Simulation summary

Cl at the Σ9 (114)[1-10] symmetric tilt grain boundary in bcc W, interstitial, 2.35 solute atoms per nm²; r2SCAN + Landauer transport (remark: this method missed its lab check on pure metals' clean boundaries; may not be converged); specific resistance added to the clean boundary's: 0.4 fΩ m²; specific resistance: 1.73 fΩ m²; mean electron reflection probability: 60.0 %; Landauer conductance per area: 0.3475 ×10¹⁵ S/m²